DFT results

Compound & Space group & Case & Theory & Remark & Result & experiment \\
\hline
TiSi2TaC4 & P3m1 & neutral O_i, supercell size: 32 atoms, reference: pure elements & SevenNet-0 (machine-learned potential) & - & formation energy -1.11 eV & - \\
LuYPCl & R3m & (11-20) facet, 3.9 Å thick film & DFT (PBEsol) & - & γ_surf 1.11 J m-2 & - \\
2H-tungsten ditelluride & P6_3/mmc & atomically thin sheet, 2L & DFT (PBE) & - & calculated band gap E_g 1.03 eV & WTe2 (1T', 6-layer polytype): band gap = 0.06 eV (quantum spin Hall monolayer on bilayer graphene/6H-SiC, scanning tunneling spectroscopy) \\
RhCuF8 & Imm2 & (100) facet, 9.3 Å thick film & HSE06 hybrid DFT & - & magnetic moment 0.33 Bohr magnetons per atom & - \\
Ga2TeSe & P3m1 & neutral V_Ga (site 5 of 8), supercell size: 48 atoms, reference: pure elements & PET-MAD-S 1.6+D3(BJ) (machine-learned potential) & - & formation energy 2.34 eV & - \\
GeSiN2O & Cm & - & DFT (PBEsol) & - & lattice parameter along the a axis 5.649 Å; b 9.142 Å; c-axis length 5.007 Å & - \\
MgHgF4 & Cmmm & neutral Li_i, in-plane biaxial strain of -0.8%, (100)-oriented ({110} in the tetragonal setting), supercell size 24 atoms, elemental reference states & PBE+D3(BJ) & doubtful: it includes the strain energy of another functional's geometry & formation energy -2.98 eV & - \\
Ga6TeSe5 & Cm & atomically thin sheet, 2L & DFT-LDA & - & calculated lowest direct bandgap 1.287 eV & - \\
Sb2Te3 & R-3m & sheet, 3 layers & PBE+D3(BJ) & - & mean NN distance 3.031 Å; z_max − z_min of the atomic positions 27.37 Å; mean layer spacing 9.998 Å & - \\
Cd2Hg4S3Te3 & P3m1 & - & PBE+D3(BJ) & doubtful: it includes the strain energy of another functional's geometry & formation energy per atom -0.28 eV/atom & - \\
Na2LiSc3N3Cl3 & Cm & - & revPBE & doubtful & m_h* (harmonic average over directions) 5.438 m_0 & - \\
CdMgSSe & P3m1 & (11-20) facet, 6.3 Å thick film & HSE06@PBE & - & calculated band gap E_g 3.35 eV & - \\
Si3Ge & P-4m2 & - & MACE-MPA-0 (machine-learned potential) & - & cell volume per atom 21.1 Å³/atom & - \\
InBi & F-43m & - & r2SCAN meta-GGA & doubtful & electronic density of states near the Fermi level (within about 0.2 eV) 0.063 states/eV per atom & - \\
ZrMoN2 & P-6m2 & (11-20) surface, 8.8 Å film & DFT (PBEsol) & - & mean NN distance 2.107 Å; geometric slab thickness excluding atomic radii 7.580 Å; shortest interatomic distance d_min 1.988 Å & - \\
ScIn3AlN5 & R3m & neutral O_i, cell size N_atoms = 30 & r2SCAN meta-GGA & - & largest displacement magnitude among host-lattice atoms 0.626 Å & - \\
Co2GeSi & P2_1 & (100) facet, 8.9 Å thick film & DFT (PBEsol) & - & work function 4.59 eV & - \\
CsAg3S2 & C2/m & (100) facet, 21.9 Å thick film & r2SCAN meta-GGA & - & calculated band gap E_g 0.75 eV & - \\
copper chromium disulfide & R3m & neutral S_i, supercell size: 28 atoms, reference: pure elements & r2SCAN+rVV10 & - & formation energy 1.78 eV & - \\
löllingite (iron diarsenide) & - & (100) facet, 5.2 Å thick film & DFT (PBEsol) & - & work function 5.00 eV & - \\
PtO2 & P63mc & sheet, 2 layers & PBE+D3(BJ) & - & ionization energy 6.95 eV & - \\
InGaPAs & P3m1 & - & DFT (PBE) & - & lattice parameter along the a axis 4.120 Å; c-axis length 13.68 Å & - \\
CrPd3Co2O6 & C2/m & - & DFT (PBEsol) & - & lattice parameter along the a axis 4.911 Å; b 8.506 Å; c-axis length 6.160 Å; ρ 7.834 g/cm³; mean NN distance 1.921 Å; conventional unit-cell parameter β 105.4 deg & - \\
alpha-zirconium nitride bromide & - & atomically thin sheet, 1L & r2SCAN+D3(BJ) & - & calculated band gap E_g 2.25 eV & - \\